Simulation summary

When SiFN(CH3)2 on Si-terminated MnP-type RhSi(011), axes b < a < c is calculated with rev-vdW-DF2, the shortest N–Si bond length between adsorbate and surface is 1.97 angstrom, the shortest Si–Rh bond length between adsorbate and surface is 2.31 angstrom, the shortest adsorbate-surface Si-Si bond length is 2.81 angstrom, the r(C–N) within the adsorbate is 1.49 angstrom, the r(N–Si) within the adsorbate is 1.91 angstrom and the r(Si–F) within the adsorbate is 1.62 angstrom.

When the solute Ru on the (100) surface of Cu (Fm-3m) (unreconstructed, with the step along [011], on the vicinal (9 -1 1) surface with terraces 11.4 Å wide, one Ru per 7.6 Å of step, with Ru as an adatom on the terrace) is calculated with RPBE on rescaled PBEsol geometries (remark: relaxed with another moment than this method's), the magnetic moment on the Ru atom is 1.9 μB.

When rutile TiO2 ((001) film at +1% biaxial strain, space group I212121) is calculated with DD-PBE0 on r2SCAN+rVV10 geometries (remark: not checked against measurements; its symmetry isn't settled), the calculated Eg is 3.1 eV.

We ran r2SCAN with spin–orbit coupling on D022 TaNi3 (I4/mmm) (r2SCAN structure) and found that its vF (Fermi-surface average) is 5.06 ×10⁵ m/s.

When a parallel bilayer of H-MoTe2 in AbA AbA stacking (under a vertical pressure of 8 GPa, sites lettered from the bottom, anions in capitals) is calculated with HSE06-D3(BJ) on r2SCAN+rVV10 geometries (remark: not checked against measurements; sensitive to the layer spacing, which this method didn't relax), the total energy (enthalpy under pressure) referenced to AbA BcB stacking is 608.69 meV per unit cell.

We ran transition-state theory on ωB97M-V//r2SCAN+rVV10 on the reaction O-H* + AlMe2(OiPr) → O-AlMe(OiPr)* + CH4 (AlMe2(OiPr) = isopropoxodimethylaluminium) on methylated amorphous SiO2 with 2.8 Si-CH3/nm² and 1.4 OH/nm² (model of SiOCH) (1.45 nm² supercell, gas pressure 10 Pa) (remark: r2SCAN+rVV10 missed its lab check on sticking probabilities; one patch of a glass that a learned potential made; the slab may have a lower form; with estimated vibrations) and found that its log10 of the first-order rate constant for reaction of the adsorbed species, in s⁻¹, at 250 °C is 4.1.

When the reaction [C6H6N]* + WCl5 → Cl* + [C6H6N]WCl4 at a full inhibitor layer of aniline (bound by aniline + OH* → C6H6N* + H2O; 4.5 per nm²), less one molecule per cell, on amorphous Al2O3 with 7.2 OH per nm² (1.11 nm² cell, gas at 10 Pa) is calculated with transition-state theory on rev-vdW-DF2//r2SCAN+rVV10 (remark: not checked against measurements; one patch of a glass that a learned potential made; the slab has a lower form; with estimated vibrations), the log10 of the site-normalised net rate (s⁻¹) at 250 °C, parallel reactions not considered is -3.5, the log10 of the site-normalised net rate (s⁻¹) at 400 °C, parallel reactions not considered is -3.2 and the log10 of the site-normalised net rate (s⁻¹) at 550 °C, parallel reactions not considered is -2.9.

We ran ωB97X-D3(BJ) on the oxidative addition RhCl(PF3)2(g) + SiH4(g) → RhH(SiH3)Cl(PF3)2(g) and found that its interatomic distance of the former Si–H bond in the product is 2.03 angstrom, its Mayer bond order between the formerly bonded Si and H atoms in the product is 0.22, its r(Rh–Si) for the bond formed in the product is 2.30 angstrom, its Mayer bond order of the new Rh-Si bond in the product is 0.95, its r(Rh–H) for the bond formed in the product is 1.57 angstrom and its Mayer bond order of the new Rh-H bond in the product is 0.73.

When the second intermediate in the aqueous cleavage of the Si-N bond of Si(NH2)3-NHBH2 (a cluster model of SiBN) by water (3 further explicit waters, in pure water, associative path; at this point: adduct) is calculated with ωB97M-V/SMD//B3LYP-D4, the Wiberg bond index (WBI) for the Si-N bond to the departing group is 0.57, the intrinsic atomic orbital partial charge on the central silicon atom is 1.73 e and the partial charge on the leaving nitrogen from intrinsic atomic orbital analysis is -0.90 e.

When a complex of a substitutional oxygen impurity at the carbon site and a vacant silicon site in beta-SiC (3C polytype, charge -1, spin 1/2, about Cs symmetry, nucleus: C with 4 Si at 1.88 to 1.91 Å, 2.93 Å from the atom with the most spin) is calculated with r2SCAN on HSE06 geometries, the Voronoi atomic spin population ρ is 0.032 electrons.

When the reaction GeH2* → GeH* + H* (decomposition of an adsorbed fragment; the group's H moves to a surface Si atom that is bonded to its site) bridging neighbouring atoms of two dimers in one row (Si and Si) on Si(001)-(2×1) with no spectator adsorbates around the reaction site (lateral cell area of 2.36 nm²) is calculated with transition-state theory on rev-vdW-DF2//r2SCAN+rVV10 (remark: r2SCAN+rVV10 missed its lab check on barriers; a state with two lone dangling bonds may have a lower, spin-polarized form), the log10 of the rate coefficient for crossing the barrier, in s⁻¹, at 400 °C is 9.7, the log10 of the rate coefficient for crossing the barrier, in s⁻¹, at 600 °C is 10.4, the log10 of the rate coefficient for crossing the barrier, in s⁻¹, at 800 °C is 10.9 and the log10 of the rate coefficient for crossing the barrier, in s⁻¹, at 1000 °C is 11.3.

When the aqueous reaction with reactants CH3C(O)OOH and Ge(OH)(SiH3)3 and products CH3COOH and Ge(OH)(SiH3)2(OSiH3) (1 M undissociated species in pure water, implicit solvent only) is calculated with DLPNO-CCSD(T)/CBS//B3LYP-D4 plus ωB97M-V/SMD solvation (remark: checked against only a few measurements), the ΔG_rxn at 25 °C is -447.5 kJ/mol.

When thermal ALD of NiSi2 on Si-terminated NiSi2(111) from NiCp(NO), then SiCl4, then H2 (doses: 10 Pa for 2 s then 100 Pa for 10 s then 100 Pa for 10 s, with 5 s purges) is calculated with a mean-field microkinetic model on r2SCAN+rVV10//rev-vdW-DF2 (worse than guessing on published processes) (remark: this model missed its lab check; growth from the precursor alone may be false; the model has no sink for the precursor's carbon, so any that stays limits growth; some by-products' volatility is assumed; saturation is unsure, as dense layers rebuild the surface; no growth of NiSi2, with solid SiO2 favoured; that may be false, as this functional puts deposition too far uphill; not yet steady), the net Ni GPC at 300 °C is 0.025 atoms/nm², the net Si GPC at 300 °C is 0.00 atoms/nm², the net Ni GPC at 400 °C is 0.12 atoms/nm² and the net Si GPC at 400 °C is 0.094 atoms/nm².

We ran ωB97X-D3(BJ) on gaseous Zr(OiPr)⁺ (triplet, cation of: isopropoxozirconium) and found that its Zr partial atomic charge (Hirshfeld) is 0.96 e, its Hirshfeld charge of the isopropoxy group is 0.03 e, its unpaired spin population on zirconium from Hirshfeld analysis is 1.98 and its Hirshfeld spin population (Nα − Nβ) of the iPrO moiety is 0.02.

We ran scalar-relativistic r2SCAN on an isolated pair of neutral Mn and Se atoms (lowest electronic state found) and found that its energy of the highest occupied orbital at an internuclear distance of 1.2 Å is -4.76 eV, its energy of the highest occupied orbital at an internuclear distance of 1.3 Å is -4.75 eV, its energy of the highest occupied orbital at an internuclear distance of 1.4 Å is -4.81 eV, its energy of the highest occupied orbital at an internuclear distance of 1.5 Å is -4.89 eV, its energy of the highest occupied orbital at an internuclear distance of 1.6 Å is -5.00 eV and its energy of the highest occupied orbital at an internuclear distance of 1.8 Å is -5.19 eV.

We ran RPBE//rev-vdW-DF2 on the reaction Rh(C2H4)(Cp)* → Rh(C2H4)* + (Cp)* on Al/Rh-terminated RhAl(110) (remark: this method puts whole depositions too far uphill) and found that its ΔE_rxn (species adsorbed separately) is -0.19 eV.